4H-SiC(0001), with one OH on each top Si atom, reacted F2 (split into F (on Si) and HF (with H from the slab, with no bond to the surface)), coverage 1.02 per nm² by r2SCAN on r2SCAN+rVV10 geometries (remark: an idealized termination; other products may be lower) → change in vacuum level on adsorption (after minus before) 0.66 eV
polar orthorhombic (Pca21) HfO2 with Ba on 3.12% of the cation sites and compensating vacancies on 1.56% of the O sites, (001) film at +2% biaxial strain, one quasi-random Hf31BaO63 cell, uniform polarization reversal with the polar and spacer layers swapping roles by HSE06 on r2SCAN+rVV10 geometries (remark: not checked against measurements) → polarization reversal barrier 18.2 meV per formula unit